DFT results

* MgGe₂SnS₅ [P3m1]: rev-vdW-DF2 E_form -0.59 eV atom⁻¹
* PtSTe [P6̄m2]: LDA (remark: doubtful: it includes the strain energy of another functional's geometry) E_form -0.05 eV atom⁻¹